DFT results

Calculations on an O atom (bonded to 3 In at 2.06 to 2.13 Å) in indium gallium oxide (amorphous, 3 In per 1 Ga) (defect-free quenched configuration #6) with r²SCAN with semicore states (remark: such values missed their lab check; a learned potential made the glass) yield a ¹⁷O QCC (C_Q) of 4.58 MHz.
With r2SCAN meta-GGA, we obtain for an O atom (bonded to 2 Ga and 2 Zn; 2.71 Å from the defect) at interstitial H (charge -1; as H on metal; nearest metals Zn at 1.6 Å, Ga at 1.7 Å, Zn at 3.0 Å, Ga at 3.2 Å and In at 3.3 Å) in melt-quenched amorphous InGaZnO$_4$ (quench rate 3 K/ps) (remark: such values missed their lab check; a learned potential made the glass; usually not the lowest form at this charge; the sign means little, as η is near 1) a ¹⁷O QCC (C_Q) of 2.36 MHz and a quadrupolar asymmetry of 0.98.
With r2SCAN meta-GGA, we obtain for an O atom (bonded to 1 Ga and 3 Zn; 3.36 Å from the defect) at interstitial H (charge -1; as H on metal; nearest metals Zn at 1.6 Å, Ga at 2.6 Å, Zn at 2.7 Å, Zn at 3.0 Å and Ga at 3.0 Å) in gallium zinc oxide (amorphous, 1 Ga per 5 Zn) (remark: such values missed their lab check; a learned potential made the glass; usually not the lowest form at this charge; includes a lasting rearrangement of the glass) a ¹⁷O QCC (C_Q) of 1.45 MHz and a quadrupolar asymmetry of 0.77.
Calculations on an O atom (bonded to 2 In and 2 Zn; 3.00 Å from the defect) at interstitial H (charge -1; as H on metal; nearest metals Zn at 1.7 Å, In at 2.0 Å, Zn at 2.8 Å, In at 3.3 Å and Zn at 3.4 Å) in a-InGaZnO (In:Ga:Zn = 1:1:4) with HSE06 on r²SCAN geometries (remark: such values missed their lab check; a learned potential made the glass; usually not the lowest form at this charge) yield a ¹⁷O QCC (C_Q) of 3.46 MHz.
Calculations on an O atom (bonded to 2 Ga and 1 Zn; 3.11 Å from the defect) at an O vacancy with one H 3.9 Å away (charge -1; as H on metal; the missing O was bonded to 1 Ga and 3 Zn; the metals nearest to the vacant site are Ga at 1.6 Å, Zn at 1.6 Å, Ga at 2.0 Å, Ga at 3.2 Å and Ga at 3.3 Å) in a-InGaZnO (In:Ga:Zn = 1:3:2) with r2SCAN meta-GGA (remark: such values missed their lab check; a learned potential made the glass; it may ionize in a larger cell; metals trap two of the electrons, and in HSE06 such forms are almost never as stable as charge +1) yield a ¹⁷O QCC (C_Q) of -3.57 MHz and a quadrupolar asymmetry of 0.57.
With r2SCAN meta-GGA, we obtain for an O atom (bonded to 3 Ga; 3.70 Å from the defect) at interstitial H (charge -1; as a hydroxyl; nearest metals Ga at 2.4 Å, Ga at 2.4 Å, Ga at 2.9 Å, Ga at 3.3 Å and Ga at 3.4 Å) in amorphous form of Ga$_2$O$_3$ (remark: such values missed their lab check; a learned potential made the glass; metals trap two of the electrons; includes a lasting rearrangement of the glass) a ¹⁷O QCC (C_Q) of 5.96 MHz and a quadrupolar asymmetry of 0.50.
Calculations on an O atom (bonded to 1 Ga and 3 Zn; 2.84 Å from the defect) at an O vacancy holding one H (charge +1; as H on metal; the missing O was bonded to 2 Ga and 2 Zn; nearest metals Zn at 1.9 Å, Ga at 1.9 Å, Zn at 2.4 Å, Ga at 2.4 Å and Zn at 3.4 Å) in gallium zinc oxide (amorphous, 2 Ga per 1 Zn) with LAK on r²SCAN geometries (remark: such values missed their lab check; a learned potential made the glass) yield a ¹⁷O QCC (C_Q) of 1.53 MHz.
Calculations on an O atom (bonded to 4 Zn at 1.98 to 2.15 Å) in indium zinc oxide (amorphous, 1 In per 5 Zn) (defect-free quenched configuration #3) with r²SCAN with semicore states (remark: such values missed their lab check; a learned potential made the glass) yield a ¹⁷O QCC (C_Q) of -2.28 MHz.
Calculations on an O atom (bonded to 1 In and 2 Zn; 3.46 Å from the defect) at an O vacancy with one H 2.5 Å away (charge -1; as H on metal; the missing O was bonded to 3 In; the metals nearest to the vacant site are In at 1.9 Å, In at 2.2 Å, In at 2.4 Å, In at 2.5 Å and Ga at 3.6 Å) in a-InGaZnO (In:Ga:Zn = 5:1:6) with HSE06 on r²SCAN geometries (remark: such values missed their lab check; a learned potential made the glass; it may ionize in a larger cell; metals trap two of the electrons, and in HSE06 such forms are almost never as stable as charge +1; includes a lasting rearrangement of the glass; the sign means little, as η is near 1) yield a ¹⁷O QCC (C_Q) of -3.42 MHz.
With HSE06 on r²SCAN geometries, we obtain for an O atom (bonded to 1 In and 3 Zn; 3.33 Å from the defect) at interstitial H (charge -1; as a hydroxyl; nearest metals Zn at 2.5 Å, Zn at 2.6 Å, Zn at 2.7 Å, In at 2.9 Å and Zn at 3.2 Å) in indium zinc oxide (amorphous, 1 In per 1 Zn) (remark: such values missed their lab check; a learned potential made the glass; it may ionize in a larger cell; metals trap two of the electrons, and in HSE06 such forms are almost never as stable as charge +1) a ¹⁷O QCC (C_Q) of -1.78 MHz.
Calculations on an O atom (bonded to 3 In and 1 Zn; 3.00 Å from the defect) at interstitial H (charge -1; as H on metal; nearest metals In at 1.8 Å, In at 1.9 Å, Zn at 2.2 Å, Zn at 3.5 Å and In at 3.5 Å) in indium zinc oxide (amorphous, 5 In per 1 Zn) with LAK on r²SCAN geometries (remark: such values missed their lab check; a learned potential made the glass; usually not the lowest form at this charge; the sign means little, as η is near 1) yield a ¹⁷O QCC (C_Q) of 1.47 MHz.
With LAK on r²SCAN geometries, we obtain for an O atom (bonded to 1 In and 2 Ga at 1.82 to 2.13 Å) in amorphous In-Ga oxide (In:Ga = 1:5) (defect-free, quenched sample 4) (remark: such values missed their lab check; a learned potential made the glass) a ¹⁷O QCC (C_Q) of 4.68 MHz.
With r2SCAN meta-GGA, we obtain for an O atom (bonded to 4 Zn; 3.12 Å from the defect) at an O vacancy (charge 0; the missing O was bonded to 1 In, 1 Ga and 2 Zn; nearest metals Zn at 1.6 Å, Zn at 1.6 Å, In at 2.0 Å, Ga at 2.3 Å and Zn at 3.3 Å) in a-InGaZnO (In:Ga:Zn = 2:1:3) (remark: such values missed their lab check; a learned potential made the glass) a ¹⁷O QCC (C_Q) of -2.86 MHz and a quadrupolar asymmetry of 0.21.
Calculations on an O atom (bonded to 1 In and 2 Ga; 2.88 Å from the defect) at interstitial H (charge +1; as a hydroxyl; nearest metals Ga at 2.3 Å, Ga at 2.7 Å, In at 2.7 Å, Ga at 2.8 Å and Ga at 2.9 Å) in indium gallium oxide (amorphous, 1 In per 2 Ga) with HSE06 on r²SCAN geometries (remark: such values missed their lab check; a learned potential made the glass; includes a lasting rearrangement of the glass) yield a ¹⁷O QCC (C_Q) of 6.18 MHz.
With HSE06 on r²SCAN geometries, we obtain for an O atom (bonded to 3 In; 2.78 Å from the defect) at an O vacancy holding two H (charge +2; as one H on metal and a hydroxyl; the missing O was bonded to 2 In and 1 Ga; nearest metals Ga at 1.9 Å, In at 2.2 Å, In at 2.2 Å, In at 3.4 Å and In at 3.7 Å) in amorphous In-Ga oxide (In:Ga = 2:1) (remark: such values missed their lab check; a learned potential made the glass) a ¹⁷O QCC (C_Q) of 3.92 MHz.
Calculations on an O atom (bonded to 2 Ga and 1 Zn; 2.95 Å from the defect) at an O vacancy holding one H (charge +1; as H on metal; the missing O was bonded to 1 In, 1 Ga and 2 Zn; nearest metals Zn at 1.9 Å, Zn at 1.9 Å, In at 2.2 Å, Ga at 2.5 Å and Ga at 3.6 Å) in a-InGaZnO (In:Ga:Zn = 1:4:1) with LAK on r²SCAN geometries (remark: such values missed their lab check; a learned potential made the glass) yield a ¹⁷O QCC (C_Q) of 3.47 MHz.
Calculations on an O atom (bonded to 4 Zn; 3.04 Å from the defect) at an O vacancy with one H 3.0 Å away (charge -1; as H on metal; the missing O was bonded to 1 In and 3 Zn; the metals nearest to the vacant site are Zn at 1.4 Å, Zn at 1.5 Å, In at 2.1 Å, Zn at 2.5 Å and Zn at 3.2 Å) in indium zinc oxide (amorphous, 1 In per 3 Zn) with LAK on r²SCAN geometries (remark: such values missed their lab check; a learned potential made the glass; it may ionize in a larger cell; metals trap two of the electrons, and in HSE06 such forms are almost never as stable as charge +1) yield a ¹⁷O QCC (C_Q) of -2.19 MHz.
With LAK on r²SCAN geometries, we obtain for an O atom (bonded to 2 In and 1 Ga; 2.72 Å from the defect) at an O vacancy holding two H (charge +2; as one H on metal and a hydroxyl; the missing O was bonded to 2 In and 1 Ga; nearest metals Ga at 1.8 Å, In at 2.3 Å, In at 2.9 Å, In at 3.7 Å and Ga at 3.7 Å) in indium gallium oxide (amorphous, 1 In per 1 Ga) (remark: such values missed their lab check; a learned potential made the glass) a ¹⁷O QCC (C_Q) of 3.26 MHz.
Calculations on an O atom (bonded to 3 Ga; 3.59 Å from the defect) at interstitial H (charge +1; as a hydroxyl; nearest metals Ga at 2.3 Å, Ga at 2.5 Å, Zn at 2.6 Å, Ga at 2.6 Å and Zn at 3.1 Å) in amorphous Ga-Zn oxide (Ga:Zn = 5:1) with r2SCAN meta-GGA (remark: such values missed their lab check; a learned potential made the glass) yield a ¹⁷O QCC (C_Q) of -5.70 MHz and a quadrupolar asymmetry of 0.77.
With LAK on r²SCAN geometries, we obtain for an O atom (bonded to 2 Ga and 2 Zn; 3.91 Å from the defect) at an O vacancy holding one H (charge -1; as H on metal; the missing O was bonded to 1 Ga and 2 Zn; nearest metals Zn at 1.3 Å, Zn at 2.0 Å, Ga at 2.7 Å, Ga at 3.2 Å and Ga at 3.4 Å) in gallium zinc oxide (amorphous, 1 Ga per 2 Zn) (remark: such values missed their lab check; a learned potential made the glass; metals trap two of the electrons, and in HSE06 such forms are almost never as stable as charge +1) a ¹⁷O QCC (C_Q) of -2.52 MHz.
Calculations on an O atom (bonded to 4 In at 2.09 to 2.34 Å) in amorphous form of In$_2$O$_3$ (defect-free quenched configuration #7) with LAK on r²SCAN geometries (remark: such values missed their lab check; a learned potential made the glass) yield a ¹⁷O QCC (C_Q) of -1.90 MHz.
With r2SCAN meta-GGA, we obtain for an O atom (bonded to 2 In and 2 Zn; 2.81 Å from the defect) at two interstitial H from a split H2 (charge 0; as one H on metal and a hydroxyl; the metals nearest to either H are Zn at 1.7 Å, In at 2.1 Å, In at 2.6 Å, In at 2.8 Å and In at 2.9 Å) in amorphous In-Zn oxide (In:Zn = 2:1) (remark: such values missed their lab check; a learned potential made the glass) a ¹⁷O QCC (C_Q) of 2.70 MHz and a quadrupolar asymmetry of 0.38.
With r2SCAN meta-GGA, we obtain for an O atom (bonded to 2 In and 1 Zn; 2.99 Å from the defect) at an O vacancy holding two H (charge +2; as one H on metal and a hydroxyl; the missing O was bonded to 3 In and 1 Zn; nearest metals In at 2.1 Å, In at 2.2 Å, Zn at 2.7 Å, In at 2.7 Å and Zn at 2.9 Å) in a-InGaZnO (In:Ga:Zn = 3:1:1) (remark: such values missed their lab check; a learned potential made the glass) a ¹⁷O QCC (C_Q) of 4.23 MHz and a quadrupolar asymmetry of 0.81.
Calculations on an O atom (bonded to 1 Ga and 2 Zn at 1.84 to 2.01 Å) in gallium zinc oxide (amorphous, 1 Ga per 1 Zn) (defect-free quenched configuration #6) with LAK on r²SCAN geometries (remark: such values missed their lab check; a learned potential made the glass) yield a ¹⁷O QCC (C_Q) of 2.40 MHz.
With LAK on r²SCAN geometries, we obtain for an O atom (bonded to 4 In at 2.09 to 2.15 Å) in a-InGaZnO (In:Ga:Zn = 4:1:1) (defect-free quenched configuration #7) (remark: such values missed their lab check; a learned potential made the glass) a ¹⁷O QCC (C_Q) of 1.54 MHz.
Calculations on an O atom (bonded to 2 Ga and 1 Zn; 3.32 Å from the defect) at an O vacancy with one H 2.0 Å away (charge -1; as H on metal; the missing O was bonded to 1 In and 2 Ga; the metals nearest to the vacant site are In at 1.5 Å, Ga at 2.0 Å, Ga at 2.6 Å, Zn at 3.3 Å and Ga at 3.4 Å) in a-InGaZnO (In:Ga:Zn = 2:3:1) with LAK on r²SCAN geometries (remark: such values missed their lab check; a learned potential made the glass; it may ionize in a larger cell; metals trap two of the electrons, and in HSE06 such forms are almost never as stable as charge +1) yield a ¹⁷O QCC (C_Q) of 5.02 MHz.
Calculations on an O atom (bonded to 2 In and 1 Zn; 2.97 Å from the defect) at an O vacancy (charge 0; the missing O was bonded to 1 In, 1 Ga and 2 Zn; nearest metals Ga at 1.5 Å, Zn at 1.7 Å, Zn at 2.1 Å, In at 2.4 Å and Zn at 3.4 Å) in a-InGaZnO (In:Ga:Zn = 4:2:3) with HSE06 on r²SCAN geometries (remark: such values missed their lab check; a learned potential made the glass) yield a ¹⁷O QCC (C_Q) of 5.44 MHz.
Calculations on an O atom (bonded to 1 In and 2 Ga; 3.18 Å from the defect) at an O vacancy (charge 0; the missing O was bonded to 1 Ga and 2 Zn; nearest metals Zn at 1.6 Å, Ga at 1.6 Å, Zn at 2.1 Å, Zn at 3.3 Å and Ga at 3.3 Å) in amorphous In-Ga-Zn oxide (In:Ga:Zn = 1:1:2) with r2SCAN meta-GGA (remark: such values missed their lab check; a learned potential made the glass; includes a lasting rearrangement of the glass) yield a ¹⁷O QCC (C_Q) of 5.91 MHz and a quadrupolar asymmetry of 0.07.